First-principles data

HSE06, with r2SCAN's spin-orbit correction gives hexagonal Y2O2S [P-3m1] (wavelength: 266, thickness: 1000, diameter: 30, bias: 2, gap: HSE06, bands: semilocal) a calculated photodiode band gap of 4.08 eV.
revTPSS gives CaMn2Al2 [I4/mmm] a largest atomic magnetic moment of 3.16 μ_B, a saturation magnetisation μ_0M_s of 0.00 T, a Fermi-level spin polarization magnitude of 0.00 % and a ferromagnetic stabilization energy relative to the lowest competing magnetic order of -44 meV per magnetic atom.
r2SCAN+rVV10 gives barium indium niobate [P4mm, #99] a cell volume per atom of 14.3 Å^3/atom.
r2SCAN meta-GGA predicts that zinc tin nitride (100) [P-4m2, #115] (remark: may be polar) has a surface energy σ of 1.95 J/m².
r2SCAN meta-GGA gives GaO [Pbca] a cell volume per atom of 14.3 Å^3/atom.
r2SCAN meta-GGA gives the (11-20) surface of RaPbF6 [R-3] a surface energy σ of 0.27 J/m².
DFT (PBEsol) gives ScMgRuAu [F-43m, #216] a mass per unit volume of 9.32 g/cm3, a decomposition energy (negative if stable) of 117 meV per atom and a DOS at E_F of 0.26 per eV per atom.
an optimally tuned hybrid (PBE-based) gives B2PN [I-42d, #122] a calculated lowest direct band gap minus fundamental band gap from the optimally tuned hybrid of 0.00 eV, an optimally tuned short-range exact-exchange fraction of 24.7 % and a Wannier function spread (tuning orbital) of 1.39 Å².
HSE06 hybrid DFT predicts that Bi2ThO4Cl2 [I4/mmm, #139] has an enthalpy of formation of -2.13 eV/atom.
r2SCAN+rVV10 gives ordered In0.875Al0.125As [F-43m, #216] a bulk modulus B_0 of 62 GPa.
Boltzmann equation in PET-OMat, on a structure that the potential relaxed and DFT didn't gives Na2CuO2 [Immm, #71] (temperature: 300) a mean ratio of phonon linewidth to phonon frequency at 300 K from the Boltzmann equation with MLIP force constants of 3.53 %, a proportion of lattice thermal conductivity due to interband phonon tunnelling at 300 K (Boltzmann transport, machine-learned interatomic potential) of 2.66 %, a τ_4ph⁻¹/τ_tot⁻¹ for heat-carrying phonons at T = 300 K (machine-learned potential, Boltzmann equation) of 13.4 % and a κ-weighted median phonon MFP (MLIP, BTE, 300 K) of 19.3 nm.
r2SCAN meta-GGA gives TiCoB4 [Pbam, #55] a mass per unit volume of 5.17 g/cm3, a decomposition energy (negative if stable) of 121 meV per atom, an energy of cohesion of 6.23 eV/atom and a DOS at E_F of 0.36 per eV per atom.
r2SCAN+U+rVV10 predicts that V2Te2O7F2 [P-1] (remark: the magnetic order is undecided) has a largest atomic magnetic moment of 0.72 μ_B, a saturation magnetisation μ_0M_s of 0.14 T and a ferromagnetic stabilization energy relative to the lowest competing magnetic order of 0.0 meV per magnetic atom.
r2SCANh predicts that CaCdTaN3 [Cc, #9] has a calculated direct band gap of 3.55 eV, a mass per unit volume of 6.53 g/cm3 and a decomposition energy (negative if stable) of 78 meV per atom.
r2SCAN meta-GGA gives IrZnTl2 [P42/mnm, #136] a mass per unit volume of 12.42 g/cm3, a decomposition energy (negative if stable) of 167 meV per atom and an energy of cohesion of 3.14 eV/atom.
r2SCAN+rVV10 predicts that MgSn4Sb [P6/mmm, #191] has an enthalpy of formation of 0.01 eV/atom.